Calculated properties

| formula | symmetry | case | functional | volume [Å3/atom] |
|---|---|---|---|---|
| Ta₃Mg₂Ba₃Sb₁₀ | Amm2, orthorhombic | - | GGA-PBE | 27 |
| Ga4TeSe3 | P3m1 | -0.5% uniaxial strain along [0001] | PBE+D3(BJ) | 26 |
| Pb2ZrTiO6 | P4/mmm | at 7.5 GPa | PET-OMat-S (machine-learned potential) | 13 |
| Al₃PAs₂ | Imm2, orthorhombic | [010] axis strained uniaxially by -1% | GFN1-xTB (tight binding) | 21 |
| SnS₂O₆ | Pa3̄, cubic | - | GGA-PBEsol | 14 |
| VGaMg₂P₄ | I4̄, tetragonal | - | r²SCAN | 22 |
| ordered Ta₀.₅Nb₀.₅P | Pmm2, orthorhombic | [010] axis strained uniaxially by +2% | GGA-PBEsol | 16 |
| MnMg₃Te₄ | P4̄m2, tetragonal | (001)-plane biaxial strain: +1.5% | MACE-MPA-0 (machine-learned potential) | 34 |
| Nb2S5 | P2/m | - | GGA-PBE | 25 |
| ordered Ge₀.₇₅Si₀.₂₅O₂ | Cmmm, orthorhombic | - | GGA-PBEsol | 9 |
| ordered Mg₀.₅Zn₀.₅WO₄ | P2, monoclinic | [001] axis strained uniaxially by -2.4% | PET-OMAD-S+D3(BJ) (machine-learned potential) | 11 |
| Mn2CoCuSb2 | P-4m2 | - | MACE-MPA-0 (machine-learned potential) | 18 |